Cs3(AsF6)F (P4/mbm) by r2SCAN -> theoretical E_g 0.9 eV
Ga2ZnPd2MgLi2 (P-4m2) by r2SCAN -> theoretical E_g 0.0 eV
PuThTl2Se4 (P2/m) by HSE06 -> theoretical E_g 0.3 eV
Rh2FeCr (Pmmm) by r2SCAN -> theoretical E_g 0.0 eV
PaTl2F7 (C2/c) by HSE06 -> theoretical E_g 4.4 eV
CeCs2Br4Cl2 (C2/m) by r2SCAN+rVV10 -> theoretical E_g 1.4 eV
C4H6AgN3 (I-42d) by HSE06 -> theoretical E_g 4.3 eV
AgK2CsCl4 (Cmcm) by HSE06 -> theoretical E_g 4.8 eV
Ni3InAl2 (P4/mmm) by r2SCAN -> theoretical E_g 0.0 eV
PdSrO3 (P63mc) by r2SCAN -> theoretical E_g 1.9 eV
magnesium dinitrate (Pca21) by HSE06 -> theoretical E_g 5.7 eV
FrSiH3 (Pnma) by HSE06 -> theoretical E_g 2.9 eV
Cs2(OH)At (P21/m) by HSE06 -> theoretical E_g 3.9 eV
NbCrTe5 (P21/m) by HSE06 -> theoretical E_g 0.0 eV
Pd8Fe2Ge (C2/m) by HSE06 -> theoretical E_g 0.0 eV
Fr3LaNb2O8 (P-3m1) by HSE06 -> theoretical E_g 5.6 eV
Ag3MgCa2 (P-3m1) by r2SCAN -> theoretical E_g 0.0 eV
lindgrenite (Cu3Mo2O10H2) by HSE06 -> theoretical E_g 3.7 eV
Rb3Au3Sb2 (R-3m) by HSE06 -> theoretical E_g 1.5 eV
IrRhCo2 (I-4m2) by HSE06 -> theoretical E_g 0.0 eV
BaAgAuSb2 (P4/nmm) by HSE06 -> theoretical E_g 0.0 eV
AlIrNbLi (F-43m) by HSE06 -> theoretical E_g 0.7 eV
PdPbF4 (I4/mcm) by HSE06 -> theoretical E_g 3.0 eV
BaBi2Al4O12 (I4/m) by HSE06 -> theoretical E_g 3.3 eV